Computed values

1. Ga2 Ni1 V1 [P4/mmm]: r2SCAN V/N 13.0 Å³/atom
2. Al5 Nb2 Zr1 [I4/mmm]: r2SCAN V/N 16.9 Å³/atom
3. Ni3 Ru1 V4 Zr4 [Amm2]: r2SCAN V/N 15.5 Å³/atom
4. Ga1 Ge1 La2 [Amm2]: r2SCAN V/N 27.6 Å³/atom
5. Li1 N2 V1 [Pna21]: r2SCAN V/N 11.2 Å³/atom
6. Au1 Ir1 Ti1 Zn1 [P4mm]: r2SCAN V/N 15.3 Å³/atom
7. In4B6O15 [R3]: r2SCAN V/N 13.2 Å³/atom
8. Cr1 Ga1 Mn1 W1 [F-43m]: r2SCAN V/N 13.1 Å³/atom
9. PdNb3S6 [P6322]: r2SCAN V/N 18.2 Å³/atom
10. ErBCO (Ba2ErCu3O7): r2SCAN V/N 13.1 Å³/atom
11. Cu6 F11 Mg1 O1 [P1]: r2SCAN V/N 11.6 Å³/atom
12. Mn4Co8Ge3Si [R-3m]: r2SCAN V/N 11.3 Å³/atom